Computed values

| Crystal | System | Method | Remark | ¹⁷O NMR quadrupolar coupling parameter C_Q [MHz] | Asymmetry parameter of the nuclear quadrupole interaction |
|---|---|---|---|---|---|
| non-crystalline InGaZnO4 | O atom (bonded to 1 In and 2 Ga; 3.10 Å from the defect) at an O vacancy holding two H (charge +2; as one H on metal and a hydroxyl; the missing O was bonded to 1 In, 1 Ga and 1 Zn; nearest metals Zn at 1.9 Å, Ga at 2.0 Å, In at 2.5 Å, Ga at 2.7 Å and Ga at 3.1 Å) | r²SCAN | such values missed their lab check; a learned potential made the glass | 3.11 | 0.69 |